Simulation summary

According to r2SCAN, SrTiSi2O7 in Cmcm has a ρ of 3.68 g/cm³, an energy relative to competing phases of 13 meV atom⁻¹ and an E_coh per atom of 6.46 eV/atom.
At the r2SCAN level, MgBe2Se3 in Cc shows a ρ of 3.88 g/cm³, an energy relative to competing phases of 51 meV atom⁻¹ and an E_coh per atom of 3.88 eV/atom.
At the r2SCAN+U level, BaMn2O(PO4)2 in C2 shows a ρ of 4.03 g/cm³ and an energy relative to competing phases of 31 meV atom⁻¹.
At the r2SCAN+rVV10 level, K4ZnBi2 in C2221 shows a ρ of 3.81 g/cm³, an energy relative to competing phases of -25 meV atom⁻¹ and an E_coh per atom of 1.96 eV/atom.